Relaxed structures from a DFT study of Sn on Al's site at the threading edge (a-type) dislocation in AlN (P63mc)

They can include metastable forms and reference structures, such as a clean host or a free molecule. Learned potentials proposed many of the starting structures, and made any amorphous part.

The defect in the dipole's cell (Al339N340Sn, net moment 1 μB), relaxed in r2SCAN:
680
Lattice="26.4386 0 -0.0002 1.6211 26.9622 -0.0001 0 0 9.9566" pbc="T T T"
Al 23.316 19.092 0.005
Al 27.546 22.141 0.004
Al 25.648 24.637 0.001
N 6.077 8.879 1.842
N 8.925 9.109 1.822
N 22.111 16.178 1.835
N 20.729 18.93 1.838
N 18.99 0.133 1.9
N 22.25 0.156 1.902
N 15.706 0.255 1.9
N 25.576 0.317 1.898
N 12.387 0.449 1.897
N 2.451 0.484 1.898
N 5.767 0.652 1.901
N 9.062 0.689 1.905
N 17.411 2.837 1.897
N 20.624 2.797 1.895
N 23.852 2.847 1.897
N 0.692 2.989 1.896
N 14.157 2.971 1.9
N 4.001 3.166 1.899
N 10.833 3.189 1.893
N 7.374 3.381 1.909
N 19.07 5.485 1.891
N 22.217 5.479 1.891
N 15.93 5.573 1.892
N 25.386 5.558 1.893
N 2.149 5.718 1.896
N 12.778 5.741 1.884
N 5.38 5.956 1.902
N 8.547 6.443 1.889
N 17.611 8.23 1.883
N 20.652 8.168 1.882
N 23.701 8.205 1.882
N 26.728 8.341 1.882
N 14.604 8.38 1.885
N 3.249 8.563 1.876
N 11.65 8.564 1.879
N 19.164 10.899 1.874
N 22.15 10.877 1.874
N 25.121 10.993 1.876
N 16.211 11.054 1.879
N 1.605 11.224 1.878
N 13.288 11.257 1.88
N 4.502 11.477 1.867
N 10.445 11.589 1.862
N 7.426 11.675 1.853
N 20.653 13.551 1.862
N 23.608 13.622 1.866
N 17.729 13.716 1.872
N 14.824 13.947 1.879
N 26.502 13.896 1.879
N 2.984 14.117 1.875
N 11.93 14.195 1.873
N 5.932 14.293 1.869
N 8.944 14.314 1.869
N 19.229 16.341 1.858
N 16.353 16.626 1.877
N 24.956 16.567 1.883
N 1.457 16.768 1.878
N 13.435 16.843 1.878
N 4.423 16.934 1.877
N 7.438 17.003 1.876
N 10.456 16.973 1.877
N 23.287 19.201 1.876
N 17.965 19.28 1.869
N 26.273 19.404 1.878
N 15.034 19.488 1.878
N 2.843 19.561 1.882
N 12.026 19.624 1.881
N 5.9 19.663 1.883
N 8.971 19.684 1.882
N 20.307 21.749 1.906
N 16.987 22.024 1.895
N 27.522 22.123 1.899
N 13.77 22.218 1.892
N 4.263 22.267 1.892
N 7.433 22.342 1.891
N 10.595 22.326 1.89
N 22.248 24.388 1.911
N 18.891 24.498 1.904
N 25.643 24.625 1.904
N 15.557 24.721 1.897
N 2.517 24.789 1.897
N 5.792 24.936 1.896
N 12.269 24.921 1.897
N 9.036 24.999 1.897
N 24.353 21.964 2.011
Al 19.011 1.945 2.477
Al 22.243 1.965 2.477
Al 15.76 2.055 2.478
Al 25.523 2.106 2.478
Al 12.472 2.225 2.484
Al 2.384 2.273 2.478
Al 5.722 2.46 2.476
Al 9.068 2.517 2.479
Al 17.478 4.637 2.48
Al 20.64 4.597 2.478
Al 23.818 4.645 2.479
Al 0.589 4.777 2.479
Al 14.323 4.763 2.486
Al 3.832 4.955 2.477
Al 7.166 5.208 2.472
Al 19.113 7.28 2.481
Al 22.187 7.274 2.48
Al 16.06 7.371 2.484
Al 25.259 7.352 2.482
Al 1.856 7.505 2.483
Al 13.048 7.531 2.492
Al 4.809 7.717 2.48
Al 10.05 7.812 2.492
Al 7.578 8.053 2.456
Al 17.646 10.021 2.48
Al 20.652 9.955 2.479
Al 23.667 9.994 2.479
Al 26.651 10.135 2.48
Al 14.684 10.179 2.481
Al 3.142 10.359 2.476
Al 11.747 10.39 2.474
Al 6.026 10.634 2.472
Al 8.912 10.793 2.47
Al 19.153 12.674 2.476
Al 22.148 12.652 2.475
Al 16.213 12.846 2.478
Al 25.124 12.776 2.478
Al 1.593 13.023 2.477
Al 13.297 13.064 2.475
Al 4.507 13.253 2.476
Al 10.41 13.343 2.479
Al 7.44 13.417 2.477
Al 20.634 15.304 2.471
Al 23.628 15.386 2.475
Al 17.717 15.497 2.474
Al 14.827 15.748 2.476
Al 26.492 15.698 2.478
Al 2.986 15.902 2.478
Al 11.913 15.972 2.479
Al 5.946 16.06 2.478
Al 8.94 16.083 2.479
Al 22.104 17.887 2.455
Al 19.259 18.105 2.464
Al 16.433 18.425 2.475
Al 24.844 18.388 2.475
Al 1.383 18.555 2.477
Al 13.492 18.63 2.477
Al 4.396 18.714 2.477
Al 7.44 18.782 2.477
Al 10.483 18.754 2.477
Al 21.676 20.44 2.456
Al 18.514 21.01 2.459
Al 25.975 21.17 2.479
Al 2.713 21.341 2.472
Al 15.313 21.26 2.468
Al 5.865 21.447 2.475
Al 12.15 21.406 2.473
Al 9.007 21.469 2.475
Al 20.528 23.558 2.469
Al 24.016 23.694 2.488
Al 17.16 23.804 2.471
Al 27.347 23.902 2.471
Al 13.866 24.006 2.472
Al 4.189 24.051 2.475
Al 7.425 24.133 2.475
Al 10.633 24.117 2.474
Al 22.241 26.229 2.474
Al 18.944 26.309 2.474
Al 25.573 26.407 2.472
Al 15.627 26.51 2.476
Al 2.453 26.573 2.476
Al 5.762 26.73 2.475
Al 12.3 26.722 2.474
Al 9.04 26.804 2.474
Al 11.302 4.838 2.579
N 7.53 8.02 4.317
N 6.025 10.617 4.345
N 8.904 10.771 4.324
N 20.628 15.28 4.344
N 22.122 17.841 4.314
N 19.264 18.082 4.331
N 19.011 1.961 4.387
N 22.246 1.984 4.386
N 15.758 2.077 4.387
N 25.523 2.134 4.384
N 2.382 2.3 4.386
N 12.46 2.264 4.39
N 5.723 2.487 4.394
N 9.073 2.547 4.399
N 17.48 4.645 4.381
N 20.641 4.605 4.38
N 23.816 4.658 4.38
N 0.583 4.792 4.38
N 14.315 4.777 4.382
N 11.174 4.95 4.358
N 3.819 4.967 4.383
N 7.15 5.212 4.391
N 19.113 7.276 4.373
N 22.186 7.272 4.372
N 25.253 7.348 4.371
N 16.063 7.361 4.373
N 1.838 7.492 4.367
N 13.063 7.513 4.37
N 4.772 7.69 4.36
N 10.082 7.724 4.366
N 20.65 9.945 4.366
N 17.638 10.006 4.367
N 23.671 9.983 4.366
N 26.659 10.117 4.366
N 14.677 10.159 4.369
N 3.146 10.338 4.365
N 11.74 10.358 4.37
N 22.152 12.637 4.359
N 19.141 12.656 4.359
N 16.197 12.825 4.365
N 25.142 12.754 4.362
N 1.607 13.002 4.367
N 13.281 13.039 4.369
N 4.519 13.237 4.36
N 10.395 13.322 4.355
N 7.443 13.401 4.35
N 23.648 15.357 4.351
N 17.705 15.477 4.357
N 14.815 15.726 4.368
N 26.503 15.679 4.368
N 2.996 15.887 4.366
N 5.952 16.05 4.362
N 11.901 15.955 4.365
N 8.937 16.072 4.362
N 16.44 18.404 4.366
N 24.852 18.364 4.368
N 1.384 18.546 4.37
N 13.494 18.618 4.371
N 4.398 18.709 4.372
N 10.483 18.748 4.371
N 7.441 18.78 4.371
N 21.714 20.514 4.384
N 18.54 21.019 4.389
N 25.992 21.172 4.39
N 2.712 21.348 4.378
N 15.325 21.265 4.384
N 12.156 21.412 4.38
N 5.865 21.455 4.38
N 9.009 21.475 4.379
N 20.535 23.583 4.396
N 24.012 23.737 4.407
N 17.166 23.827 4.387
N 27.347 23.929 4.389
N 13.867 24.026 4.386
N 4.188 24.072 4.386
N 10.634 24.132 4.384
N 7.426 24.15 4.384
N 22.245 26.247 4.394
N 18.944 26.333 4.39
N 25.574 26.444 4.384
N 15.624 26.539 4.387
N 2.453 26.604 4.387
N 12.297 26.749 4.39
N 5.764 26.756 4.389
N 9.041 26.826 4.389
Al 12.754 5.741 4.946
Al 5.355 5.965 4.946
Al 8.509 6.515 4.93
Al 8.907 9.06 4.94
Al 20.773 18.897 4.938
Al 18.989 0.156 4.963
Al 22.255 0.185 4.965
Al 15.704 0.28 4.963
Al 25.579 0.352 4.967
Al 2.452 0.515 4.966
Al 12.385 0.481 4.962
Al 5.767 0.677 4.963
Al 9.06 0.709 4.962
Al 20.626 2.814 4.964
Al 17.412 2.854 4.963
Al 23.855 2.87 4.963
Al 0.69 3.014 4.963
Al 14.157 2.992 4.958
Al 3.996 3.191 4.961
Al 10.834 3.247 4.952
Al 7.367 3.404 4.958
Al 19.072 5.491 4.965
Al 22.217 5.489 4.964
Al 15.932 5.577 4.962
Al 25.382 5.568 4.962
Al 2.137 5.727 4.957
Al 17.61 8.224 4.968
Al 20.651 8.166 4.967
Al 23.701 8.203 4.967
Al 26.725 8.333 4.966
Al 14.604 8.369 4.969
Al 3.24 8.545 4.965
Al 11.637 8.535 4.962
Al 6.069 8.858 4.953
Al 19.157 10.887 4.968
Al 22.152 10.868 4.968
Al 16.2 11.037 4.968
Al 25.131 10.979 4.968
Al 1.616 11.204 4.965
Al 13.274 11.234 4.966
Al 4.512 11.459 4.963
Al 7.43 11.65 4.96
Al 10.422 11.557 4.963
Al 20.648 13.536 4.967
Al 23.621 13.603 4.968
Al 17.717 13.698 4.966
Al 14.808 13.923 4.965
Al 26.516 13.875 4.964
Al 2.999 14.098 4.966
Al 11.91 14.171 4.967
Al 5.942 14.276 4.965
Al 8.939 14.298 4.964
Al 22.117 16.157 4.963
Al 19.228 16.324 4.962
Al 24.96 16.54 4.962
Al 16.346 16.602 4.965
Al 1.465 16.751 4.969
Al 13.426 16.822 4.968
Al 4.431 16.92 4.969
Al 7.439 16.994 4.967
Al 10.451 16.96 4.968
Al 23.256 19.121 4.994
Al 17.999 19.251 4.969
Al 26.262 19.382 4.98
Al 15.05 19.472 4.971
Al 2.84 19.554 4.973
Al 12.031 19.616 4.97
Al 5.901 19.661 4.97
Al 8.973 19.681 4.969
Al 20.321 21.754 4.951
Al 17 22.032 4.963
Al 27.538 22.145 4.974
Al 13.776 22.226 4.966
Al 4.263 22.277 4.97
Al 10.598 22.333 4.967
Al 7.434 22.351 4.968
Al 22.239 24.42 4.969
Al 18.89 24.523 4.963
Al 15.558 24.745 4.965
Al 25.665 24.676 4.98
Al 2.521 24.819 4.971
Al 12.267 24.939 4.965
Al 5.794 24.957 4.967
Al 9.036 25.015 4.965
Al 24.501 22.076 5.066
N 6.077 8.879 6.82
N 8.925 9.109 6.8
N 4.502 11.477 6.845
N 10.445 11.589 6.84
N 7.426 11.675 6.831
N 20.653 13.552 6.841
N 23.608 13.623 6.845
N 5.932 14.292 6.847
N 8.944 14.314 6.847
N 22.112 16.181 6.818
N 19.228 16.341 6.836
N 20.724 18.918 6.793
N 26.282 19.391 6.849
N 18.99 0.133 6.878
N 22.252 0.155 6.881
N 15.706 0.255 6.878
N 25.577 0.32 6.877
N 12.386 0.449 6.875
N 2.452 0.486 6.876
N 5.767 0.653 6.879
N 9.062 0.689 6.883
N 17.411 2.837 6.875
N 20.625 2.797 6.874
N 23.852 2.847 6.875
N 0.692 2.99 6.875
N 14.157 2.971 6.878
N 4.001 3.167 6.877
N 10.833 3.189 6.871
N 7.374 3.381 6.887
N 19.07 5.485 6.869
N 22.217 5.48 6.869
N 15.93 5.574 6.871
N 25.386 5.558 6.871
N 2.15 5.719 6.874
N 12.778 5.741 6.863
N 5.38 5.956 6.88
N 8.547 6.443 6.867
N 17.611 8.231 6.862
N 20.652 8.168 6.861
N 23.701 8.206 6.861
N 26.728 8.341 6.86
N 14.604 8.38 6.863
N 3.249 8.563 6.854
N 11.65 8.564 6.857
N 19.164 10.899 6.853
N 22.15 10.878 6.852
N 25.121 10.993 6.854
N 16.211 11.054 6.857
N 1.605 11.224 6.856
N 13.288 11.257 6.858
N 17.729 13.716 6.85
N 14.824 13.947 6.857
N 26.502 13.897 6.856
N 2.985 14.116 6.852
N 11.93 14.195 6.852
N 16.353 16.626 6.855
N 24.955 16.568 6.855
N 1.46 16.765 6.855
N 13.435 16.843 6.856
N 4.424 16.933 6.855
N 7.438 17.003 6.854
N 10.456 16.973 6.855
N 23.289 19.22 6.866
N 17.965 19.28 6.851
N 15.034 19.488 6.857
N 2.846 19.561 6.861
N 12.025 19.624 6.86
N 5.902 19.663 6.861
N 8.971 19.684 6.86
N 20.293 21.754 6.865
N 16.984 22.026 6.868
N 24.408 21.98 6.858
N 27.543 22.13 6.86
N 13.769 22.218 6.869
N 4.267 22.267 6.868
N 7.434 22.343 6.868
N 10.595 22.326 6.868
N 22.242 24.386 6.885
N 18.89 24.499 6.881
N 25.657 24.636 6.881
N 15.556 24.722 6.874
N 2.521 24.792 6.876
N 5.793 24.936 6.874
N 12.269 24.921 6.875
N 9.036 24.999 6.875
Al 7.166 5.208 7.45
Al 7.578 8.053 7.434
Al 8.912 10.793 7.448
Al 22.107 17.897 7.43
Al 19.259 18.104 7.446
Al 24.849 18.387 7.449
Al 21.626 20.441 7.412
Al 18.505 21.015 7.434
Al 26.001 21.164 7.416
Al 15.311 21.261 7.445
Al 20.522 23.558 7.444
Al 24.017 23.687 7.418
Al 17.158 23.805 7.448
Al 13.865 24.006 7.45
Al 22.241 26.227 7.449
Al 19.011 1.945 7.454
Al 22.243 1.964 7.455
Al 15.76 2.055 7.456
Al 25.523 2.107 7.457
Al 12.472 2.225 7.462
Al 2.385 2.274 7.456
Al 5.723 2.46 7.454
Al 9.068 2.517 7.457
Al 17.478 4.637 7.458
Al 20.641 4.597 7.457
Al 23.818 4.645 7.457
Al 0.589 4.778 7.458
Al 14.323 4.763 7.464
Al 3.832 4.955 7.455
Al 19.113 7.28 7.459
Al 22.187 7.274 7.458
Al 16.06 7.371 7.462
Al 25.259 7.352 7.46
Al 1.856 7.505 7.461
Al 13.048 7.531 7.47
Al 4.809 7.717 7.458
Al 10.05 7.812 7.47
Al 17.646 10.021 7.459
Al 20.652 9.955 7.457
Al 23.667 9.994 7.457
Al 26.651 10.135 7.458
Al 14.684 10.179 7.459
Al 3.142 10.359 7.454
Al 11.747 10.39 7.452
Al 6.027 10.634 7.45
Al 19.153 12.675 7.455
Al 22.148 12.652 7.453
Al 16.212 12.846 7.456
Al 25.125 12.777 7.456
Al 1.593 13.023 7.454
Al 13.298 13.064 7.453
Al 4.508 13.252 7.454
Al 10.41 13.343 7.457
Al 7.44 13.417 7.456
Al 20.634 15.306 7.45
Al 23.629 15.388 7.453
Al 17.716 15.497 7.452
Al 14.827 15.748 7.454
Al 26.492 15.698 7.453
Al 2.987 15.9 7.456
Al 11.913 15.972 7.457
Al 5.946 16.06 7.457
Al 8.94 16.083 7.457
Al 16.432 18.424 7.454
Al 1.389 18.55 7.455
Al 13.492 18.63 7.455
Al 4.399 18.713 7.456
Al 7.441 18.782 7.456
Al 10.483 18.753 7.456
Al 2.719 21.342 7.454
Al 5.868 21.447 7.453
Al 12.15 21.406 7.451
Al 9.008 21.469 7.453
Al 27.354 23.9 7.452
Al 4.191 24.051 7.453
Al 7.425 24.133 7.453
Al 10.633 24.117 7.452
Al 18.944 26.309 7.451
Al 25.575 26.409 7.46
Al 15.626 26.51 7.454
Al 2.454 26.575 7.455
Al 5.762 26.73 7.453
Al 12.299 26.723 7.452
Al 9.04 26.804 7.452
Al 11.302 4.838 7.558
N 11.173 4.951 9.337
N 25.253 7.347 9.349
N 1.838 7.491 9.346
N 13.063 7.513 9.348
N 4.773 7.69 9.338
N 10.082 7.724 9.345
N 7.53 8.02 9.296
N 20.65 9.945 9.345
N 17.639 10.007 9.346
N 23.671 9.982 9.345
N 26.659 10.116 9.345
N 14.677 10.159 9.347
N 3.148 10.336 9.343
N 11.74 10.358 9.349
N 6.026 10.616 9.323
N 8.904 10.771 9.302
N 22.152 12.638 9.337
N 19.143 12.659 9.338
N 16.198 12.825 9.343
N 25.143 12.752 9.341
N 1.611 12.997 9.345
N 13.282 13.039 9.347
N 4.521 13.234 9.338
N 10.396 13.322 9.333
N 7.444 13.401 9.328
N 20.632 15.286 9.322
N 23.651 15.356 9.329
N 17.706 15.478 9.336
N 14.815 15.725 9.346
N 26.514 15.664 9.344
N 3.004 15.88 9.344
N 5.955 16.049 9.341
N 11.902 15.955 9.343
N 8.938 16.072 9.34
N 22.132 17.859 9.291
N 19.27 18.086 9.315
N 24.896 18.321 9.341
N 16.439 18.404 9.344
N 1.412 18.526 9.348
N 13.493 18.618 9.349
N 4.407 18.707 9.349
N 10.484 18.748 9.349
N 7.444 18.779 9.349
N 21.565 20.532 9.319
N 26.108 21.123 9.315
N 23.971 23.772 9.344
N 19.009 1.965 9.364
N 22.246 1.982 9.364
N 15.757 2.079 9.365
N 25.521 2.128 9.363
N 2.382 2.3 9.365
N 12.459 2.265 9.368
N 5.723 2.487 9.372
N 9.072 2.547 9.378
N 17.479 4.646 9.359
N 20.642 4.605 9.358
N 23.816 4.657 9.358
N 0.582 4.79 9.359
N 14.314 4.778 9.36
N 3.819 4.966 9.361
N 7.15 5.212 9.37
N 19.113 7.277 9.351
N 22.186 7.272 9.35
N 16.063 7.362 9.352
N 18.505 21.03 9.366
N 2.727 21.349 9.362
N 15.316 21.267 9.362
N 12.154 21.412 9.358
N 5.87 21.455 9.358
N 9.01 21.475 9.357
N 20.516 23.59 9.376
N 17.158 23.831 9.366
N 27.347 23.922 9.37
N 13.865 24.027 9.364
N 4.19 24.073 9.365
N 10.633 24.133 9.362
N 7.427 24.151 9.363
N 18.94 26.338 9.368
N 22.236 26.258 9.37
N 25.569 26.424 9.371
N 15.622 26.542 9.366
N 2.453 26.603 9.366
N 12.297 26.75 9.368
N 5.764 26.757 9.367
N 9.041 26.826 9.368
Al 18.984 0.163 9.941
Al 22.254 0.182 9.943
Al 15.701 0.283 9.941
Al 25.575 0.343 9.945
Al 2.451 0.514 9.944
Al 12.384 0.482 9.941
Al 5.767 0.677 9.941
Al 9.059 0.709 9.94
Al 20.627 2.814 9.942
Al 17.411 2.856 9.941
Al 23.854 2.869 9.942
Al 0.689 3.011 9.941
Al 14.156 2.993 9.936
Al 3.995 3.19 9.939
Al 10.834 3.248 9.93
Al 7.367 3.404 9.936
Al 19.072 5.492 9.943
Al 22.217 5.488 9.942
Al 15.931 5.578 9.94
Al 25.382 5.568 9.94
Al 2.137 5.726 9.935
Al 12.754 5.741 9.924
Al 5.355 5.965 9.924
Al 8.51 6.515 9.908
Al 17.61 8.225 9.946
Al 20.651 8.166 9.945
Al 23.701 8.202 9.945
Al 26.725 8.332 9.944
Al 14.604 8.37 9.947
Al 3.24 8.543 9.943
Al 11.637 8.535 9.941
Al 6.069 8.857 9.931
Al 8.907 9.06 9.918
Al 19.158 10.889 9.946
Al 22.152 10.868 9.946
Al 16.2 11.038 9.946
Al 25.132 10.977 9.946
Al 1.618 11.201 9.944
Al 13.274 11.234 9.944
Al 4.513 11.457 9.941
Al 7.431 11.65 9.938
Al 10.422 11.557 9.942
Al 20.65 13.539 9.945
Al 23.621 13.603 9.947
Al 17.717 13.699 9.944
Al 14.808 13.923 9.944
Al 26.521 13.867 9.943
Al 3.002 14.093 9.945
Al 11.91 14.171 9.945
Al 5.943 14.275 9.943
Al 8.939 14.298 9.942
Al 22.122 16.165 9.937
Al 19.229 16.326 9.94
Al 24.976 16.52 9.944
Al 16.346 16.602 9.943
Al 1.474 16.739 9.948
Al 13.426 16.822 9.947
Al 4.434 16.919 9.947
Al 7.441 16.994 9.945
Al 10.452 16.96 9.946
Al 20.778 18.906 9.934
Al 17.996 19.255 9.944
Al 15.048 19.472 9.949
Al 2.852 19.553 9.95
Al 12.031 19.616 9.948
Al 5.905 19.661 9.948
Al 8.974 19.681 9.947
Al 20.259 21.764 9.939
Sn 24.159 21.76 9.94
Al 16.983 22.037 9.945
Al 13.771 22.227 9.945
Al 4.27 22.279 9.949
Al 10.597 22.333 9.945
Al 7.436 22.352 9.946
Al 22.214 24.442 9.945
Al 18.881 24.531 9.942
Al 15.554 24.748 9.943
Al 2.519 24.817 9.948
Al 12.266 24.94 9.943
Al 5.794 24.957 9.945
Al 9.036 25.015 9.943
Al 26.298 19.356 9.952
